First-principles data

TaMoSi (tantalum molybdenum silicide) (No. 189) was studied in r2SCAN, where its density of states at the Fermi level equals 0.31 per eV per atom.